Simulation summary

formula; symmetry; functional; remark; energy of formation [eV/atom]
ordered Mg0.8Zn0.2In; P4/mmm, No. 123; DFT (r2SCAN); -; -0.08
TaNiSi; Pnma, No. 62; TM; doubtful: it includes the strain energy of another functional's geometry; -0.79